Computed values

gas-phase dissociative ionization e⁻ + AlCl3(PMe3) → AlCl2(PMe3)⁺ + Cl + 2 e⁻ by PBE0-D3(BJ)//ωB97X-D3(BJ) (remark: not checked against measurements) => thermochemical threshold E_th(0 K) 10.85 eV
Zr3O (R-3c), r2SCAN structure by r²SCAN + spin-orbit coupling => average Fermi velocity 3.14 ×10⁵ m/s
amorphous InGaZnO4 generated with a cooling rate of 270 K/ps, O atom (bonded to 1 In, 1 Ga and 2 Zn; 2.74 Å from the defect) at interstitial H (charge +1; as a hydroxyl; nearest metals In at 2.6 Å, In at 2.7 Å, In at 2.8 Å, Ga at 2.8 Å and Zn at 2.9 Å) by r²SCAN (remark: not checked against measurements; a learned potential made the glass; includes a lasting rearrangement of the glass; without the cell's charged background, about 0.2 eV higher per unit of positive charge; with the core hole its sign may differ) => initial-state ΔBE(O 1s) vs. the O mean in the defect-free film 0.59 eV, change in the atom's initial-state O 1s binding energy on introducing the defect 0.60 eV
NiAl (Pm-3m), under a constant hydrostatic pressure of 8 GPa, in tension along [111], other stresses relaxed, stress and strain counted from the hydrostatic state by r²SCAN (remark: past the first instability in r2SCAN) => lateral strain normal to both the tensile axis and [1-10] at 15% elongation -3.1 %, lateral strain normal to both the tensile axis and [1-10] at 17.5% elongation -3.6 %, lateral strain normal to both the tensile axis and [1-10] at 20% elongation -4.1 %, lateral strain normal to both the tensile axis and [1-10] at 22.5% elongation -4.6 %, lateral strain normal to both the tensile axis and [1-10] at 25% elongation -5.1 %, lateral strain normal to both the tensile axis and [1-10] at 27.5% elongation -5.6 %
H/Si(100)-(2×1) at one H per dimer atom, reaction Hf(MeCp)2Me2 → Hf(MeCp)2Me* + Me* (opening one of the surface's Si-Si bonds; Hf(MeCp)2Me2 = dimethylbis(methylcyclopentadienyl)hafnium), 1.18 nm² cell by ωB97M-V//r²SCAN+rVV10 (remark: not checked against measurements; a structure isn't fully relaxed) => adsorbed-product state energy with respect to the isolated reactants -0.59 eV
the gas-phase ion-pair formation e⁻ + Nb(NtBu)F → Nb(NtBu)⁺ + F⁻ + e⁻ by ωB97M-V//ωB97X-D3(BJ) (remark: not checked against measurements) => thermochemical threshold E_th(0 K) 8.98 eV
gas-phase reaction Rh(iPr-amd)(C2H4)2 + NH3 → Rh(NH2)(C2H4)2 + HiPr-amd, iPr-amd: N,N'-diisopropylacetamidinato by r²SCAN-D4//PBE0-D3(BJ) (remark: not checked against measurements) => ΔH_298K for the reaction 113.7 kJ mol⁻¹
gas-phase dissociative ionization e⁻ + WCpH2 → WCpH + H⁺ + 2 e⁻ by ωB97M-V//ωB97X-D3(BJ) (remark: not checked against measurements; a ground state's spin is unsure) => thermochemical threshold E_th(0 K) 16.56 eV
cubic SrTiO3 (Pm-3m), Cu on Ti's site by DD-RSH-CAM (remark: this charge state isn't settled) => r_min(Cu–O), charge state q = +1 1.91 Å, Cu off-site displacement, q = +1 0.01 Å, r_min(Cu–O), charge state q = 0 1.92 Å, Cu off-site displacement, q = 0 0.08 Å, r_min(Cu–O), charge state q = -1 1.97 Å, Cu off-site displacement, q = -1 0.00 Å
polar orthorhombic (Pca21) ZrO2 with Yb on 12.5% of the cation sites and compensating vacancies on 3.12% of the O sites, stress-free, one quasi-random Zr28Yb4O62 cell, uniform polarization reversal through the tetragonal structure by r²SCAN (remark: not checked against measurements) => switching barrier E_b 9.4 meV per formula unit, energy difference between the reversed and initial states at fixed dopant positions 1.3 meV per formula unit, half of the polarisation reversal 2P_s along the c-axis 35.2 μC/cm2
Ta2O5 glass, reaction Ta-O + NH3 → Ta-NH2 + H-O of one molecule with one Ta-O bond, mean over 3 typical bonds by rev-vdW-DF2 on r²SCAN+rVV10 geometries (remark: the same calculation in r2SCAN+rVV10 missed its lab check on reaction energies; a learned potential made the glass; the search is unsure in glasses with a metal; at some sites the attacked bond doesn't fully break) => product-state energy with the free molecule plus empty glass as the zero of energy (negative = more stable) 1.27 eV
rhombohedral LiNbO3 (R3c), W on the Li site, in the growth that favours it most, with chemical potentials relative to the elements of 0 eV for W and -2.22 eV for Li by r²SCAN with HSE06 band edges (remark: an unsure finite-size correction; not checked against measurements) => defect formation energy of the +5 charge state for E_F at the valence band edge -16.64 eV, energy of defect formation with the Fermi level at the gap centre -4.07 eV